{"formula": "amorphous In-Ga oxide (In:Ga = 2:1)", "case": "O atom (of a hydroxyl; neighbours Ga at 1.91 Å (which has 5 O), In at 2.32 Å (6 O); H at 0.973 Å; 0.97 Å from the defect) at interstitial H (charge +1; as a hydroxyl; nearest metals Ga at 2.4 Å, In at 2.7 Å, Ga at 2.8 Å, Ga at 3.0 Å and In at 3.2 Å)", "xc": "r2SCAN with a full core hole", "remark": "such values missed their lab check; a learned potential made the glass", "O K-edge absorption onset shift relative to the same atom without the defect [eV]": 1.42, "defect-induced shift of the same atom's O K-edge absorption centroid [eV]": 0.61}
{"formula": "non-crystalline In–Ga–Zn oxide with [In]:[Ga]:[Zn] = 3:2:1", "case": "O atom (neighbours Zn at 2.08 Å (which has 4 O), In at 2.15 Å (6 O), In at 2.18 Å (6 O), In at 2.23 Å (6 O); 2.7 Å from the defect) at an O vacancy (charge +2; the missing O was bonded to 1 Ga and 3 Zn; nearest metals Zn at 2.4 Å, Zn at 2.5 Å, Zn at 2.6 Å, Ga at 2.7 Å and In at 3.1 Å)", "xc": "LAK with a full core hole on r2SCAN geometries", "remark": "such values missed their lab check; a learned potential made the glass", "O K-edge absorption onset shift relative to the same atom without the defect [eV]": 0.08, "defect-induced shift of the same atom's O K-edge absorption centroid [eV]": -0.15}